FeNi, (001) thin film, thickness ≈ 9 Å, indexed as {10-10} in the underlying hexagonal cell, Ru substituted for the outermost Fe / r2SCAN / magnetic moment 1.4 μB per atom
Cr2VO6 (space group P4_2/mnm) / rSCAN / magnetic moment 0.6 μB per atom
CrB, (001) thin film, ca. 9 Å thick / r2SCAN (remark: doubtful) / magnetic moment 0.2 μB per atom
Ni3Fe6RuIr2 (space group Cmmm) / PBEsol / magnetic moment 1.4 μB per atom
CoFe2V (space group P4/mmm), (110) face, film 8.1 angstroms in thickness / PW91 (remark: doubtful) / magnetic moment 1.1 μB per atom
Ni2Pd (space group C2/c) / PBEsol / magnetic moment 0.6 μB per atom
Pd5CoI2 (space group I4/mmm), two-dimensional (2D) nanosheet, 1-layer / LDA / magnetic moment 0.5 μB per atom
NiCoBr4 (space group C2/m), two-dimensional (2D) nanosheet, 2-layer / PBE+U / magnetic moment 0.8 μB per atom
GaZrCo2 Heusler alloy, (110) face, film 4.2 angstroms in thickness / r2SCAN / magnetic moment 0.2 μB per atom
Co, (111) thin film, around 8 angstroms thick, outermost cobalt swapped out for palladium / PW91 / magnetic moment 0.9 μB per atom
rhombohedral FeBiO3 (space group R3c) / PBEsol (remark: not the ground state) / magnetic moment 0.9 μB per atom; vs lab value: FeBiO3 (perovskite): saturation moment per atom = 0.01 μB (in a saturating field, 5 K, weak ferromagnetism of canted antiferromagnet, epitaxial film, SQUID magnetometry)
VTi2HfO8 (space group P2) / PBEsol / magnetic moment 0.1 μB per atom
NbVO4 (space group I-4m2) / r2SCAN / magnetic moment 0.3 μB per atom
IrRu2, (0001) thin film, ~13 Å thick ({111} of the parent cubic lattice), outermost Ru replaced by Co / RPBE / magnetic moment 0.6 μB per atom
CrF2 (space group P2_1/c) / PBEsol / magnetic moment 1.3 μB per atom
CeAsS (space group P4/nmm), (100) face, film 3.9 angstroms in thickness / r2SCAN / magnetic moment 0.3 μB per atom